First-principles data

DFT (r2SCAN) predicts that IRh2Sn2 in I4/mmm has a formation energy of 0.01 eV per atom.
DFT (r2SCAN) gives LiCu3ZnSi2S7 in Cc a magnetic moment of 0.00 μB per atom.
r2SCAN+rVV10 predicts that a (110)-oriented As4CdIn2Sn surface in I-42m has a surface energy of 0.69 J/m².
r2SCAN+rVV10 gives NaW4Si9P15 in P-3m1 a shear modulus of 30 GPa and a Young's modulus of 75 GPa.
a search for surface states (r2SCAN) gives Cu2Ga2W3MoO16 in Pc (remark: may differ on a face or cut of like energy) a theoretical gap at the face of 0.87 eV.
DFT (r2SCAN) gives CCuNi in P-3m1 a shear modulus of 76 GPa and a Young's modulus of 202 GPa.
DFT (r2SCAN) predicts that the (001) surface of Ta2SiB2 in Pmmn (slab: large) has an adsorption energy of CO by r2SCAN of -0.73 eV.
r2SCAN+U predicts that BFe2O6Rh in P212121 (face: (1 0 1)) has an overpotential of oxygen evolution of 0.78 V and a free energy of adsorbed OH of 0.35 eV.